Q: What does GGA-PBEsol give for MnPb2O3 (P-3m1, #164) (constrained to the Ba2MnO3 lattice)?
A: The magnetic moment is 0.83 μ_B/atom.

Q: What does r²SCAN give for SrFeCr2O8 (P-3m1) (-1% uniaxial strain along [11-20])?
A: The magnetic moment is 0.33 μ_B/atom.

Q: What does LDA give for Al5Cr2V2 (Immm, #71)?
A: The magnetic moment is 0.00 μ_B/atom.

Q: What does TASK give for Ni5MnP (P4/mmm, #123)?
A: The magnetic moment is 0.64 μ_B/atom.

Q: What does optB86b-vdW give for Ce2AsCl2I (P4mm, #99) (+3% [001] uniaxial strain, lateral dimensions fixed)?
A: The magnetic moment is 0.31 μ_B/atom.

Q: What does LDA give for Fe3Co (Cmmm)?
A: The magnetic moment is 2.21 μ_B/atom.
Measurements on Fe3Co (phase not stated) find a saturation moment per atom of 2.5 μB (approximate peak value of Fe-Co alloys near this composition).

Q: What does GGA-PBEsol give for Ga2ZnCo9 (P4/mmm, #123) (pressurized to 12 GPa)?
A: The magnetic moment is 1.01 μ_B/atom.

Q: What does r²SCAN give for Ti2Ca2As2OCl2 (I4/mmm, #139) ((001) in-plane biaxial strain of +1.5%)?
A: The magnetic moment is 0.18 μ_B/atom.

Q: What does GGA-PBEsol give for GdOH (R-3m, #166) ((0001) in-plane biaxial strain of +1.5%)?
A: The magnetic moment is 2.33 μ_B/atom.

Task: estimate the GGA-PBEsol result for Fe3Pd3Pt2Ni2 (Pm) (+5.4% shear strain between [100] and [010]).
Answer: magnetic moment 1.17 μ_B/atom

Task: estimate the GGA-PBEsol result for BiMn2Na3O6 (C2/m, #12).
Answer: magnetic moment 0.00 μ_B/atom

Q: What does HSE give for Mn3STe2 (P3m1)?
A: The magnetic moment is 2.50 μ_B/atom.

Q: What does r²SCAN give for PdCr2Te6 (P-31m, #162) (pressurized to 4 GPa)?
A: The magnetic moment is 0.57 μ_B/atom.

Task: estimate the r²SCAN result for Pb2MnWO6 (Fm-3m).
Answer: magnetic moment 0.50 μ_B/atom

Q: What does AM05 give for VBiCl6 (R-3, #148)?
A: The magnetic moment is 0.25 μ_B/atom.

Q: What does r2SCAN+rVV10 give for Mo2CrO8 (P-3m1, #164)?
A: The magnetic moment is 0.18 μ_B/atom.

Task: estimate the MS-PBEl result for InMn2CuS4 (I-42m, #121).
Answer: magnetic moment 0.00 μ_B/atom

Task: estimate the GGA-PBEsol result for MnCo3Al2 (Cmmm) (at 8 GPa).
Answer: magnetic moment 0.68 μ_B/atom

Task: estimate the r²SCAN result for Mn3FeRu12 (Im-3m) (remark: doubtful).
Answer: magnetic moment 0.26 μ_B/atom

Q: What does MS0 give for CrTa2S6 (P-31m, #162)?
A: The magnetic moment is 0.22 μ_B/atom.

Task: estimate the HSE result for NiPt4Co5 (Pmmm, #47).
Answer: magnetic moment 1.28 μ_B/atom

Q: What does GGA-PBEsol give for RbMnVF6 (P312)?
A: The magnetic moment is 0.78 μ_B/atom.

Q: What does HSEsol give for MoZrTi2S8 (P2/m, #10) (constrained to the Ti2ZrMoSe8 lattice)?
A: The magnetic moment is 0.17 μ_B/atom.

Task: estimate the TASK result for Ca3MgFe2O9 (P-3m1).
Answer: magnetic moment 0.00 μ_B/atom